Simulation summary

formula  system  functional  remark  result
reaction RhCp(CO)2* → Rh(CO)2* + (Cp)* on Rh(211) precovered with 11.2 H per nm²  periodic surface cell of 1.78 square nanometres  RPBE//rev-vdW-DF2  an adsorbate's ring lies on the surface, and has nearly left its metal; only an estimate, as no saddle converged  activation barrier from the adsorbed reactant 0.45 eV
HCOOH* dissociation to CHOH* + O* on CO/Ru(10-15) with 8.9 CO species/nm²  periodic surface cell of 1.35 square nanometres  r2SCAN+rVV10//rev-vdW-DF2  the same calculation in rev-vdW-DF2 missed its lab check on clean surfaces' barriers; the layer rearranges into a higher form than its reference, and a lower one may exist; the barrier may be too high, as the path starts above the reactants' lowest state; the search may have missed a lower arrangement of the layer  activation barrier from the adsorbed reactant 1.26 eV; reverse activation barrier from the separately adsorbed products 0.92 eV